[r²SCAN] BeAl2SiN4 (space group Pmn21): cell volume per atom = 9.4 Å³ per atom
[r²SCAN] V5Co (space group Cmmm), (031) surface: workfunction = 3.78 eV
[HSE06] Ag2HgSiSeS3 (space group Cm): HSE06 bulk modulus = 55 GPa, HSE06 shear modulus G = 18 GPa, elastic modulus E at the HSE06 level = 49.4 GPa
[PBEsol+DMFT at 600 K with a fixed double counting] Ti3Co2Ga3 (space group P-62m): share of the density of states projected onto magnetic ions at the poorer gap edge in dynamical mean-field theory (0 if there is no gap or a wide band sets it) = 0.00 %
[derived from AFQMC on cohesion (with the RPA's size correction)] ordered Hg0.5Cd0.5Se0.5S0.5 (space group R3m): electron correlation contribution to the cohesive energy = 1.14 eV/atom
[r²SCAN] La2NCl (space group R-3m): net spin moment = 0.00 μB per atom
[r2SCAN+U] TaMoO5 (space group C2/c): mass per unit volume = 6.98 g/cm³, E_hull (compound itself excluded from the hull) = 58 meV/atom
[diffusion Monte Carlo on cohesion (with LDA's fixed nodes, against r2SCAN)] Ca4AsCl5 (space group Cmmm): DMC correction to E_coh = -0.08 eV/atom